Computed values

Calculations on Ir8MgSr3 [R3m] with r²SCAN yield an E_f of -0.28 eV/atom.